{"compound": "TiGe", "space_group": "P4/mmm", "method": "PBEsol+DMFT", "largest screened d-shell local moment in the paramagnetic phase [μB]": 0.104, "largest unscreened (instantaneous) d-shell local moment [μB]": 1.611, "quasiparticle mass enhancement": 1.170}
{"compound": "NiIn2", "space_group": "Fm-3m", "system": "on the lattice of AuIn2", "method": "PBEsol+DMFT", "largest screened d-shell local moment in the paramagnetic phase [μB]": 0.082, "largest unscreened (instantaneous) d-shell local moment [μB]": 0.974, "quasiparticle mass enhancement": 1.288}
{"compound": "ZrTi3Te8", "space_group": "R-3m", "system": "uniaxial strain ∥ [1-100]: -0.5%", "method": "PBEsol+DMFT", "largest screened d-shell local moment in the paramagnetic phase [μB]": 0.127, "largest unscreened (instantaneous) d-shell local moment [μB]": 1.535, "quasiparticle mass enhancement": 1.132}
{"compound": "ScMnGe", "space_group": "P-62m", "method": "PBEsol+DMFT", "largest screened d-shell local moment in the paramagnetic phase [μB]": 3.165, "largest unscreened (instantaneous) d-shell local moment [μB]": 3.403}
{"compound": "LaNiO3", "space_group": "Imma", "system": "+0.75% [010]/[001] shear strain", "method": "PBEsol+DMFT", "largest screened d-shell local moment in the paramagnetic phase [μB]": 0.553, "largest unscreened (instantaneous) d-shell local moment [μB]": 1.345, "quasiparticle mass enhancement": 2.609}
{"compound": "Co4Ni", "space_group": "Immm", "system": "+2.4% biaxial (100) strain at constant perpendicular cell length", "method": "PBEsol+DMFT", "largest screened d-shell local moment in the paramagnetic phase [μB]": 1.075, "largest unscreened (instantaneous) d-shell local moment [μB]": 1.707, "quasiparticle mass enhancement": 2.763}
{"compound": "Sr2NiAl2Ga", "space_group": "P-6m2", "method": "PBEsol+DMFT", "largest screened d-shell local moment in the paramagnetic phase [μB]": 0.060, "largest unscreened (instantaneous) d-shell local moment [μB]": 0.951, "quasiparticle mass enhancement": 1.091}
{"compound": "NbSe2", "space_group": "P63/mmc", "method": "PBEsol+DMFT", "largest screened d-shell local moment in the paramagnetic phase [μB]": 0.182, "largest unscreened (instantaneous) d-shell local moment [μB]": 1.708, "quasiparticle mass enhancement": 1.133}
{"compound": "Zr2Nb2VN5", "space_group": "P3m1", "method": "PBEsol+DMFT", "largest screened d-shell local moment in the paramagnetic phase [μB]": 0.113, "largest unscreened (instantaneous) d-shell local moment [μB]": 1.694, "quasiparticle mass enhancement": 1.065}
{"compound": "BeAg2TiS4", "space_group": "I-42m", "method": "PBEsol+DMFT", "largest screened d-shell local moment in the paramagnetic phase [μB]": 0.039, "largest unscreened (instantaneous) d-shell local moment [μB]": 1.468}
{"compound": "Fe7Co", "space_group": "R-3m", "method": "PBEsol+DMFT", "largest screened d-shell local moment in the paramagnetic phase [μB]": 2.113, "largest unscreened (instantaneous) d-shell local moment [μB]": 2.517}
{"compound": "CsNbBr6", "space_group": "R-3m", "system": "same cell size and shape as CsNbCl6", "method": "PBEsol+DMFT", "largest screened d-shell local moment in the paramagnetic phase [μB]": 0.012, "largest unscreened (instantaneous) d-shell local moment [μB]": 1.583}
{"compound": "VAg", "space_group": "Pmma", "method": "PBEsol+DMFT", "largest screened d-shell local moment in the paramagnetic phase [μB]": 0.855, "largest unscreened (instantaneous) d-shell local moment [μB]": 2.192, "quasiparticle mass enhancement": 1.873}
{"compound": "Mn2FeSi", "space_group": "P4/mmm", "system": "same cell size and shape as Mn2FeZn", "method": "PBEsol+DMFT", "largest screened d-shell local moment in the paramagnetic phase [μB]": 2.103, "largest unscreened (instantaneous) d-shell local moment [μB]": 2.453}
{"compound": "NiPtAl2", "space_group": "Fm-3m", "method": "PBEsol+DMFT", "largest screened d-shell local moment in the paramagnetic phase [μB]": 0.060, "largest unscreened (instantaneous) d-shell local moment [μB]": 0.925, "quasiparticle mass enhancement": 1.131}
{"compound": "RhHf", "space_group": "Pm-3m", "method": "PBEsol+DMFT", "largest screened d-shell local moment in the paramagnetic phase [μB]": 0.086, "largest unscreened (instantaneous) d-shell local moment [μB]": 1.230, "quasiparticle mass enhancement": 1.067}